NbZrO₄ [P4̄m2], (110) plane strained biaxially by -1% by DFT-PBE → density of states within about 0.2 eV of the Fermi level 0.647 states/eV per atom, energy relative to the unstrained cell 2.463 meV/atom, mean in-plane stress, positive in tension -3.447 GPa